formula, symmetry, system, method, remark, result
SnSi₄Ge₂C, Pm, "under biaxial strain of +2% in the (001) plane, other dimensions fixed", HSE06, -, N(E) within ~0.2 eV of EF 0.065 states/eV per atom; strain energy per atom 10.22 meV per atom; mean biaxial stress (tension positive) 4.046 GPa
RbKPo, I-4m2, -, RPA@r2SCAN, -, formation energy referenced to the Fm-3m phases of K₂Po and Rb₂Po 0.387 meV per atom
CsInO2, R-3m, -, r2SCAN, -, formation energy -1.63 eV per atom
ordered In₀.₇₅Ga₀.₂₅Se₀.₅S₀.₅, R3m, -1% isotropic strain within the (0001) plane, PET-OMat-S+D3(BJ) (machine-learned potential), -, lowest optical-branch frequency at the BZ center (negative for an imaginary mode) 20.37 cm-1
Rh₂PdSn, I4/mmm, -, r2SCAN, -, mean atomic volume 15.4 Å³ per atom
K₃ClBr₂, P-3m1, under an applied pressure of 2 GPa, PET-MAD-S 1.6 (machine-learned potential), -, mean atomic volume 31.1 Å³ per atom
ZrCuPdAl, F-43m, -, r2SCAN, -, N(E) within ~0.2 eV of EF 0.379 states/eV per atom; mean magnitude of the group velocity on the Fermi surface 4.715 10⁵ m/s; polarization-averaged intraband plasma energy 3.834 eV; ρ0λ averaged over transport directions 17.27 10⁻¹⁶ Ω m²
Hg4Ag3, I4/mmm, -, r2SCAN, -, mean atomic volume 20.5 Å³ per atom
RbAgHfF6, P312, on the lattice of KAgHfF6, PBEsol, -, lowest optical-branch frequency at the BZ center (negative for an imaginary mode) -26.80 cm-1; mean electronic dielectric constant ε∞ 2.197; orientationally averaged refractive index in the long-wavelength limit 1.482; signed birefringence (nε − nω) -0.073
MgPtZn, Amm2, -, PBEsol, -, electron-phonon resistivity at 300 K 8.0 micro-ohm cm
Mg2CdZnSe4, I-42m, -, PBEsol, -, elastic stiffness constant C13 45.20 GPa; elastic stiffness constant C33 64.86 GPa; elastic stiffness constant C44 24.43 GPa; Poisson's ratio νH in the Hill approximation 0.350; longitudinal wave velocity of the polycrystalline aggregate 4.149 km/s; S-wave velocity of the polycrystalline material 1.995 km/s
BaLuO₆Cl, P312, -, r2SCAN+D4, -, direction-averaged hole mass mh (harmonic mean) 3.621 m_e
ZrMoC, P31m, constrained to the TiMoC lattice, r2SCAN, -, N(E) within ~0.2 eV of EF 0.522 states/eV per atom
SnGeMoSiO₆, R3, -, r2SCAN+rVV10, -, mean atomic volume 13.9 Å³ per atom
rosiaite-type CaSb₂O₆, -, -3% isotropic strain within the (0001) plane, mBJ, -, effective mass of electrons 0.60 m_e
Ca6SnO8, Fm-3m, at 4.5 GPa, PBEsol, -, calculated direct band gap 3.385 eV
Ca2Rh3Cd, R-3m, -, r2SCAN, -, formation energy -0.41 eV per atom
LiCuSc2Se4, I-42m, -, PBEsol, -, lowest optical-branch frequency at the BZ center (negative for an imaginary mode) 51.00 cm-1
GaAl₂As₃, P3m1, -, rSCAN, -, calculated bandgap energy 1.60 eV
ordered Ga₀.₅Al₀.₅N, R3m, -, DD-r2SCANH, -, calculated bandgap energy 4.62 eV
MgZn₂Te₃, Cmc2₁, -, PBEsol, -, mean atomic volume 29.7 Å³ per atom
AuAgBr₆, R-3, -, HISS, -, calculated bandgap energy 1.45 eV
NaGeAs, R3m, -, SevenNet-l3i5+D3(BJ) (machine-learned potential), -, mean atomic volume 22.8 Å³ per atom
VIrSn, F-43m, -, r2SCAN, -, calculated direct band gap 1.258 eV
BaRh6Si4, P-6m2, -, BLYP, -, N(E) within ~0.4 eV of EF 0.412 states/eV per atom
Ag₄OSe, P4mm, -, HSE06, -, effective mass of electrons 0.23 m_e
CoAlSi, P21/m, -, HSE03, -, calculated bandgap energy 0.00 eV
InGaNBi, Pmn21, on the lattice of InGaNSb, PBEsol, without LO-TO splitting, highest Γ-point phonon frequency 547 cm-1
β-SrCN₂, -, +3.6% shear deformation between [11-20] and [0001], PBEsol, -, strain energy per atom 0.389 meV per atom; τ 0.214 GPa
BiGaSb2S6, R3m, on the lattice of BiInSb2S6, HSE06+D3(BJ), -, calculated direct band gap 0.940 eV
Mo3AlNi2, P3m1, -, r2SCAN, -, N(E) within ~0.2 eV of EF 0.884 states/eV per atom
MnCoTe, F-43m, uniaxial [111] strain of +3%, rMS-RPBEl, -, N(E) within ~0.2 eV of EF 0.435 states/eV per atom; mean magnitude of the group velocity on the Fermi surface 4.496 10⁵ m/s; spin polarisation near the Fermi level 98.44 %; highest spin moment of any atom 3.754 μB; strain energy per atom 5.556 meV per atom; σ_uniaxial (tensile > 0) 3.689 GPa